Computed values

Compound & Symmetry & System & Functional & Remark & Surface energy [J/m2] \\
\hline
CrWNb$_{2}$C$_{2}$ & P4mm & (110) face, film 8.9 angstroms in thickness & BLYP & doubtful: it includes the strain energy of another functional's geometry & 1.74 \\
CuIn2Se3Cl & Cm & (010) surface, 8.2 Å film & r²SCAN+D3(BJ)-ATM & doubtful: it includes the strain energy of another functional's geometry & 0.54 \\